Simulation summary

hybrid DFT (HSE06) predicts that GeSi4C5 (space group R3m, rhombohedral) has a calculated band gap of 2.04 eV.
DFT-PBEsol predicts that Ga2CuAuTeSe3 (space group Cm, monoclinic) has a calculated band gap of 0.00 eV.
MS0 predicts that Nb3TiC3 (space group R3m, rhombohedral) has a calculated band gap of 0.00 eV.
hybrid DFT (HSE06) predicts that GaN (+2.4% uniaxial strain along [1-100], other dimensions held) has a calculated band gap of 2.97 eV. Experiment gives unstrained GaN (wurtzite, P63mc) a band gap of 3.42 eV (300 K).
DFT (LDA) predicts that AuNa4IBrCl (space group P2/m, monoclinic) has a calculated band gap of 2.20 eV.
DFT (LDA) gives Sc2NO (space group R-3m, rhombohedral) a calculated band gap of 0.00 eV.
hybrid DFT (HSE06) predicts that Ru4As6BiP (space group Cm) has a calculated band gap of 0.74 eV.
DD-PBE0 predicts that CsH2N (space group Cm, monoclinic) (+1% biaxial strain in the (100) plane) has a calculated band gap of 4.92 eV.